DFT results

r²SCAN+rVV10 gives TcO₃Cl [P2₁/c] a formation enthalpy of -1.27 eV atom⁻¹.

r2SCAN meta-GGA predicts that PdAgAu [C2/m] has a formation enthalpy of -0.09 eV atom⁻¹.

r2SCAN meta-GGA gives SrMgRhCu [R3m] a formation enthalpy of -0.21 eV atom⁻¹.

r²SCAN+rVV10 predicts that Y₂SnSe₄ [C2/m] has a formation enthalpy of -1.63 eV atom⁻¹.